Simulation summary

Task: estimate the r2SCAN+rVV10 with HSE06 band edges result for HfNCl/GaS bilayer (remark: this method failed a lab check: barrier for holes).
Answer: VBO (GaS − HfNCl) 0.673 eV

Task: estimate the r2SCAN with HSE06 band edges result for an ErH2 contact to c-BN(001) (remark: this method failed its lab check; 4f levels left out).
Answer: electron barrier height 1.78 eV and hole barrier height 4.00 eV

Task: estimate the r2SCAN+rVV10 with HSE06 band edges result for a film of orthorhombic IrSi(101) on cubic GaSb(110) (remark: this method failed a lab check: a barrier's change between two metals on one substrate).
Answer: electron barrier height 0.46 eV and hole barrier height 0.16 eV

Q: What does r²SCAN give for a Zr2Ga contact to N-terminated diamond(100)?
A: The interface energy is 1.42 J/m^2.